| crystal | system | theory | remark | Ga 1s BE shift (initial state only) vs. mean Ga BE of the defect-free film [eV] | Ga 1s binding energy shift without final-state effects, relative to the same atom in the absence of the defect [eV] |
|---|---|---|---|---|---|
| underdense amorphous InGaZnO$_{4}$ of density 5.53 g/cm³ | Ga atom (bonded to 4 O; 3.61 Å from the defect) at interstitial H (charge -1; as a hydroxyl; nearest metals Ga at 2.4 Å, Zn at 2.5 Å, Zn at 2.5 Å, Zn at 2.9 Å and Ga at 3.1 Å) | r2SCAN | not checked against measurements; a learned potential made the glass; it may ionize in a larger cell; metals trap two of the electrons, and in HSE06 such forms are almost never as stable as charge +1; includes a lasting rearrangement of the glass; without the cell's charged background, about 0.2 eV higher per unit of positive charge; with the core hole its sign may differ | 0.15 | -0.31 |